Computed values

PET-OMAD-S (machine-learned potential) gives cooperite (platinum(II) sulfide) (remark: without LO-TO splitting) a top zone-centre optical mode of 461 cm^-1.

GGA-PBEsol predicts that ordered ZnS0.5Te0.5 (P-4m2, No. 115) (remark: without LO-TO splitting) has a top zone-centre optical mode of 264 cm^-1.